Calculated properties

single S atom inserted into amorphous WSi2, in one cell, at the most stable site, with nearby atoms Si 2.19, Si 2.36, Si 2.36, W 2.47 Å away; r²SCAN (remark: a most stable site has a host atom moved to another place, and a lower one may have been missed; a learned potential made the glass); ω_min of the three S vibrational modes in the frozen-host approximation: 275 1/cm; frequency of the second-lowest of the three sulfur vibrational modes with the host held fixed: 298 1/cm; vibration frequency of the stiffest of the three sulfur modes in a static host: 357 1/cm
vapor-phase conversion of SiH3N(CH3)2 and TiCl4 into SiH2ClN(CH3)2 and TiHCl3 by exchange of ligands; PBE0-D3(BJ)//ωB97X-D3(BJ) (remark: not checked against measurements); enthalpy change from reactants to products at 298 K: 60.4 kJ/mol
amorphous SiO2 with 4.1 F per nm², etch step (*O)2SiF2 + HF(g) + NH3(g) → (*O)SiF3 + *OH + NH3(g) (HF breaking the Si-O back bond, with NH3 as the proton's relay; once the site has reacted with 1 HF), at the Si that starts bonded to F at 1.56, F at 1.57, O at 1.60 and O at 1.60 Å, whose 1.60 Å bond breaks, 1.45 nm² cell; RPBE//r2SCAN+rVV10 (remark: not checked against measurements; one patch of a glass that a learned potential made; one site of one small amorphous model; the surface is metastable, as it has a lower form); co-adsorption energy of the two reactant molecules (negative if bound): -0.41 eV; E_rxn (non-interacting products minus non-interacting reactants): -0.23 eV; E(adsorbed products) − E(separated reactants): -0.40 eV; desorption energy of the gas-phase product: 0.17 eV
Al(C2H5)F2 at Al-terminated ZrAl3(110) (D0₂₃ phase); detailed balance with unit sticking on r2SCAN+rVV10//rev-vdW-DF2 (remark: the same calculation in rev-vdW-DF2 missed its lab check on binding energies); lg(k_des/s⁻¹) at T = 200 °C: -6.3; lg(k_des/s⁻¹) at T = 300 °C: -2.1; lg(k_des/s⁻¹) at T = 400 °C: 0.8
a-SrTiO3, reaction Ti-O + H2 → Ti-H + H-O of one molecule with one Ti-O bond, lowest value found among bonds of this type; r2SCAN on r2SCAN+rVV10 geometries (remark: the same calculation in r2SCAN+rVV10 missed its lab check on reaction energies; a learned potential made the glass; the search is unsure in glasses with a metal; reducing the cations instead may be far more favourable; the attacked bond doesn't fully break); overall reaction energy from the free gas molecule and guest-free glass to the product (negative if downhill): 0.22 eV
reaction Al(C2H5)(EtCp)* → Al(EtCp)* + C2H5* on Al-terminated Ni2Al3(10-11); rev-vdW-DF2 (remark: this method puts whole depositions too far uphill; an adsorbate's ring lies on the surface, and has nearly left its metal); reaction energy E_rxn, non-interacting separate adsorbates: -0.19 eV
metal-ferroelectric-metal stack of (001)-oriented Pca2_1 Hf0.5Zr0.5O2 and Si-terminated CoSi2(001) at zero bias, 8 cation planes thick, ordered alloy, fluorite-type CoSi2 strained to fit the film, abrupt single-domain model, polarization counted from cubic fluorite, with 1/2 H added for each outermost cation at its top interface, polarized away from the top interface; RPBE on r2SCAN+rVV10 geometries (remark: the same calculation in HSE06 missed its lab check; the electrode is strained by up to 5.1%); E_C − E_F at the interface that the polarisation points away from: 1.21 eV; Schottky barrier for electrons Φ_Bn (P toward the contact): 1.36 eV; p-type Schottky barrier with polarisation pointing away from the interface: 2.91 eV; hole injection barrier at the electrode to which the polarization points: 2.76 eV
bare GaAs(110), C atom (bonded to 3 H and N; one of 6 alike) of intact adsorbed ZrCp(NMe2)3, coverage 0.74 per nm²; HSE06 ΔSCF on r2SCAN+rVV10 geometries (remark: its lab check passed, but had no case like this); binding energy E_b of the carbon 1s level with respect to the vacuum level of the surface without adsorbates (calibrated to one measured line): 290.59 eV